Calculated properties

HSE06 run on Rb2NiBr5 in I4mm, (100) surface, 14.9 Å film finished: magnetic moment = 0.1 μB/atom
MACE-MPA-0 (machine-learned potential) run on lanthanum titanium aluminum oxide (La3TiAl2O9) in Cmmm, orthorhombic, neutral oxygen monovacancy (site 3 of 4), 30-atom cell, from the pure elements finished: ΔEf = 7.0 eV
SCAN0 run on magnesium nickel iridium oxide (MgNi2IrO6) in R3, rhombohedral, tin dopant on a nickel site (site 1 of 2), 1 in 8 (remark: doubtful) finished: calculated max. energy gap near EF = 0.446 eV, calculated energy gap between occupied and unoccupied states = 0.000 eV, total magnetization of the cell = 4 Bohr magnetons, maximum spin magnetic moment on a single atom = 1.693 Bohr magnetons
vdW-DF3-opt2 run on TiCuAl5 in R3m, Sn substituting for Al (site 4 of 5), 1 in 20 finished: D(E) averaged from about 0.4 eV below to about 0.4 eV above EF = 0.587 states/eV per atom
PBEsol run on Ba3Pt7B2 in C2/m, Ga substituting for B, 1 in 6 finished: D(E) averaged from about 0.4 eV below to about 0.4 eV above EF = 0.296 states/eV per atom
HSE06 run on (010)-oriented Cd2STe surface in Pmc2_1, orthorhombic, 15.0 Å film finished: calculated energy band gap = 1.5 eV
PET-MAD-S 1.6 (machine-learned potential) run on radium cadmium phosphide (RaCd2P2) in I4/mmm, tetragonal finished: modulus of rigidity (Hill average) = 20.63 GPa, VRH Young's modulus = 53.84 GPa, elastic tensor component C11 = 98.74 GPa, elastic tensor component C12 = 25.23 GPa, elastic tensor component C13 = 23.27 GPa, elastic tensor component C33 = 75.72 GPa
r2SCAN run on cadmium zinc telluride (Cd2ZnTe3) in Pm, monoclinic finished: calculated max. energy gap near EF = 1.243 eV, calculated energy gap between occupied and unoccupied states = 1.243 eV
PBEsol run on silver cadmium indium selenide (AgCd2InSe4) in I-42m, tetragonal, mercury dopant on a silver site, 1 in 4 finished: energy of substitution = 0.5 eV
r2SCAN-L run on Ti2TaNb3 intermetallic in P-1, triclinic, (001) face, 13.8 Å film finished: D(E) averaged from about 0.2 eV below to about 0.2 eV above EF = 1.542 states/eV per atom
r2SCAN run on CsCaHF2 in P4/mmm finished: volume per atom = 19 Å³ per atom
HSE06 run on Ca3MgIn in Cmcm, (001) surface, 5.4 Å film finished: D(E) averaged from about 0.2 eV below to about 0.2 eV above EF = 0.577 states/eV per atom
LDA run on tin selenide (Sn5Se6) in C2/m, monoclinic, (010) face, 6.1 Å film (remark: doubtful) finished: D(E) averaged from about 0.2 eV below to about 0.2 eV above EF = 0.587 states/eV per atom
GW (G₀W₀@PBEsol) run on Al4As3Sb in P3m1, trigonal, neutral arsenic antisite on the antimony site (site 2 of 2), 64-atom cell finished: calculated max. energy gap near EF = 1.133 eV, calculated energy gap between occupied and unoccupied states = 1.133 eV
HSE06 run on Na2MnSiO4 in Pc, monoclinic, neutral sodium monovacancy (site 2 of 2), 32-atom cell, from the pure elements (remark: doubtful: it includes the strain energy of another functional's geometry) finished: ΔEf = 3.7 eV
HSE06+D3(BJ) run on Sb4SeTe5 in Cm, monoclinic, sulfur dopant on a tellurium site (site 3 of 5), 1 in 15 (remark: doubtful: it includes the strain energy of another functional's geometry) finished: energy of substitution = -0.2 eV
BEEF-vdW run on lithium indium bismuth sulfide (LiIn2BiS2) in I-4m2, tetragonal finished: D(E) averaged from about 0.4 eV below to about 0.4 eV above EF = 0.125 states/eV per atom
LDA run on HfTi2SiO8 in Cmm2, (010) surface, 9.7 Å film (remark: doubtful: it includes the strain energy of another functional's geometry) finished: γ_surf = 1.2 J m⁻²
PBEsol run on Pt3Ni2Al intermetallic in Cmmm, orthorhombic (remark: without LO-TO splitting) finished: ω_max(Γ) = 337 1/cm
HSE06+D3 run on indium aluminum chloride (InAlCl6) in C2, monoclinic finished: calculated Eg (direct) = 5.407 eV
r2SCAN+rVV10 run on Cs2SrMnBr6 in P-3m1, (10-10) surface, 20.0 Å film finished: ionization potential = 5.3 eV
HSE06 run on ZnSnPAs in I2_12_12_1, orthorhombic finished: unit-cell edge length a = 5.759 Å, lattice constant b = 5.786 Å, length of lattice vector c = 11.58 Å
DSH run on lanthanum iridium hydride (LaIrH6) in R-3m, rhombohedral, scandium dopant on a lanthanum site, 1 in 4 finished: calculated max. energy gap near EF = 3.388 eV, calculated energy gap between occupied and unoccupied states = 3.388 eV
MACE-MPA-0 (machine-learned potential) run on Co2FeAl intermetallic in I4/mmm, tetragonal finished: incompressibility = 218 GPa